Simulation summary

crystal  space group  system  theory  calculated band gap [eV]
Fe-Pt-Pd-Ni compound Fe2Pt2PdNi  #99  -  LDA  0.00
Y-Pd-Al compound Y3Pd2Al  #123  -  optB86b-vdW  0.00
RbKHfCl6 (rubidium potassium hafnium chloride)  #82  -  LDA  3.98
HfTi2PdNi3As4  #6  -  PBEsol  0.00
CdMoN2 (cadmium molybdenum nitride)  #186  -1.5% [0001] uniaxial strain  HSE06  0.00
Bi3SbS2Te4  #160  -3.6% equibiaxial strain in (0001)  TPSSh  1.13
Mn3AlTe6 (manganese aluminum telluride)  #6  under an applied pressure of 4.5 GPa  PBEsol  0.00
Lu5IrIn4  P4/mmm  -  PBEsol  0.00
Zr5Al2Si3 (zirconium aluminum silicide)  #166  -  HSE06  0.00
Ba3FeSb2O6  #164  -  HSE03  0.00
RbPtO6I  P312  on the lattice of KPtO6I  r²SCAN  2.52
ordered NiBr0.5Cl1.5  #2  P-1 ordering, 43% unlike pairs  HSE06  2.35
Ag2HfWO6 (silver hafnium tungsten oxide)  #225  -  r2SCANh  2.91
Co9InSn2  P-3m1  -  PBEsol+DMFT  0.00
Lu2OS2  #14  under an applied pressure of 7.5 GPa  HSE06  3.66
ScTi2As (scandium titanium arsenide)  #63  lattice parameters set to ScZr2As values  PBEsol  0.00
ordered GaSe0.5S0.5  -  two-dimensional (2D) nanosheet  HSE06@PBE  3.07
Ag-Cu-Al compound Ag2Cu3Al5  #8  -0.8% equibiaxial strain in (100)  r²SCAN  0.00
C18H10Te2  #14  -  GW (G0W0@r2SCAN)  3.58
AcRuCoO6 (actinium ruthenium cobalt oxide)  #149  -2% equibiaxial strain in (10-10)  PBEsol  0.00
CS2  Cmce  -  r2SCAN+D3(BJ)  3.22
Cd4SSe2Te  #115  -  HSE06  1.46
MoPt3Cu2  P4/mmm  +1% biaxial strain in the (001) plane, other dimensions held  PBEsol  0.00
TiWO5  C2/c  -  HISS  4.02